{"compound": "Y6Sb5Se", "space_group": "C2/m", "system": "(010) surface, 12.8 Å film", "method": "r²SCAN", "surface energy [J/m²]": 1.16}
{"compound": "Ca2YZn3", "space_group": "P4/mmm", "system": "(110) surface, 10.1 Å film", "method": "LDA", "remark": "doubtful: it includes the strain energy of another functional's geometry", "surface energy [J/m²]": 0.93}